{"compound": "IrH(PF₃)₄···SiH₂ reactant complex on the gas-phase insertion pathway to Ir(SiH₃)(PF₃)₄", "system": "2S+1 = 1", "method": "ωB97X-D3(BJ)", "entropy minus the summed entropies of the isolated reactants, all at 1 bar and 298 K [J/(mol K)]": -178.8, "P-Si distance (shortest additional bond between the two reactants) [Å]": 3.13, "P-Si Mayer bond order (shortest additional bond between the two reactants)": 0.15, "P-Si distance (longest additional bond between the two reactants) [Å]": 3.16, "P-Si Mayer bond order (longest additional bond between the two reactants)": 0.17, "q_Hirshfeld (first reactant fragment) [e]": 0.33}